Simulation summary

We ran DFT (r2SCAN) on a (4 1 1)-oriented surface of Mg$_5$Ag$_3$ (I4/mcm, No. 140) and found that its electron work function is 3.85 eV.
When Y$_8$Sc$_{18}$GaN$_{27}$ (P3m1, No. 156) is calculated with hybrid DFT (HSE06), the theoretical density is 4.95 g/cm³ and the energy above the convex hull of competing phases is 81 meV per atom.
When Zr$_2$RuRh (Fm$\bar{3}$m, No. 225) is calculated with DFT (r2SCAN), the formation energy from the elements is -0.74 eV atom⁻¹.
We ran r²SCAN+rVV10 on Th$_4$GeAs$_3$ (Pm$\bar{3}$m, No. 221) and found that its shear modulus G is 55 GPa and its Young's modulus is 141 GPa.